Calculated properties

| compound | space group | theory | result |
|---|---|---|---|
| LuBr2Cl | C2/m, monoclinic | r²SCAN+rVV10 | normalized first moment of the occupied Cl 3p projected density of states about the VBM -2.12 eV |
| ordered Ba2.5Ca0.5Au2 | C2/m, monoclinic | DFT (r2SCAN) | Fermi-level DOS including spin-orbit effects 0.64 per eV per atom |
| Al4AuBa2Ge3 | P-4m2, tetragonal | DFT (r2SCAN) | reflectance at 450 nm 55 %; reflectance at 550 nm 56 %; reflectance at 633 nm 53 %; reflectance at 650 nm 53 % |
| LaCaNaCl6 | P-31c, trigonal | r²SCAN+rVV10 | electron DOS effective mass 44 m₀; conduction band effective density of states Nc at 300 K 7.3e+21 cm^-3; gap to the next-higher conduction band 0.00 eV; hole effective mass mh* 2.7 m₀; hole DOS mass mdh 3.6 m₀; effective density of states at the valence band edge at 300 K 1.7e+20 cm^-3 |
| MnCr2Ti | F-43m, cubic | DFT (r2SCAN) | unscreened plasma frequency 4.04 eV; √⟨v_F²⟩ 3.22 ×10⁵ m/s; product of resistivity and mean free path 10.9 ×10⁻¹⁶ Ω m²; transport spin polarization -31 % |
| Ba2Ru3O10 | C2/m | DFT (r2SCAN) | mean atoms-in-molecules (AIM) charge on Ba 1.66 e; mean atoms-in-molecules (AIM) charge on Ru 2.14 e; mean atoms-in-molecules (AIM) charge on O -0.97 e |
| FeCrV2 | P4/mmm, tetragonal | DFT (r2SCAN) | resistivity × MFP, worst axis 13.7 ×10⁻¹⁶ Ω m²; transport spin polarization -1 % |
| RhNiFe6 | Cmmm, orthorhombic | DFT (r2SCAN) | number of 3d electrons per iron atom in filled states 6.7; centroid of the occupied Fe 3d PDOS (EF = 0) -2.91 eV; number of 3d electrons per nickel atom in filled states 8.7; centroid of the occupied Ni 3d PDOS (EF = 0) -3.21 eV; number of 4d electrons per rhodium atom in filled states 8.4; centroid of the occupied Rh 4d PDOS (EF = 0) -3.47 eV |
| Ti2Sc2N3 | C2/m, monoclinic | DFT (r2SCAN) | bare intraband plasma frequency ħω_p 2.65 eV; lowest unscreened intraband plasma energy over electric-field directions 2.19 eV; first (lowest) plasmon energy 13.57 eV; solar energy absorption of an opaque layer 50 %; visible transmittance T_vis at a film thickness of 10 nm 31 %; spectral width of the indefinite-permittivity range 0.00 eV |
| KSeCN | P21/c, monoclinic | r²SCAN+rVV10 | electron DOS effective mass 0.84 m₀; conduction band effective density of states Nc at 300 K 1.9e+19 cm^-3; gap to the next-higher conduction band 0.07 eV; hole effective mass mh* 3.3 m₀; hole DOS mass mdh 4.6 m₀; effective density of states at the valence band edge at 300 K 2.5e+20 cm^-3 |
| Sn2AgLaTe4 | P2/m, monoclinic | r²SCAN+rVV10 shifted to the HSE06 gap | principal refractive index at 589 nm (axis inclined 50° to c) 5.14; RI at 589 nm (along b) 5.01; RI at 589 nm (vibration direction 30° from a) 5.57 |
| Cu2NiFe | P4mm, tetragonal | DFT (r2SCAN) | stiffness coefficient c11 297 GPa; stiffness coefficient c12 77.6 GPa; stiffness coefficient c13 147 GPa; stiffness coefficient c33 227 GPa; stiffness coefficient c44 106 GPa; stiffness coefficient c66 32.6 GPa |
| MnCaAs2O7 | P21/c, monoclinic | hybrid DFT (HSE06) | maximum absolute site-projected moment within Mn spheres 4.15 Bohr magnetons |
| Pd7La3Sb4 | C2/m, monoclinic | DFT (r2SCAN) | stiffness coefficient c46 2.0 GPa |
| PaPbTl2Br8 | P2/m, monoclinic | r²SCAN+rVV10 shifted to the HSE06 gap | long-wavelength index of refraction 1.90; electronic part of the relative permittivity (εel) 3.59; refractive index at 589 nm 1.94; static electronic birefringence 0.143; double refraction for 589 nm light 0.162; Abbe number (νd) 28 |
| SnGaLiSe4 | I-4, tetragonal | r²SCAN+rVV10 | electron DOS effective mass 0.30 m₀; conduction band effective density of states Nc at 300 K 4.1e+18 cm^-3; gap to the next-higher conduction band 1.11 eV; hole effective mass mh* 1.3 m₀; hole DOS mass mdh 5.7 m₀; effective density of states at the valence band edge at 300 K 3.4e+20 cm^-3 |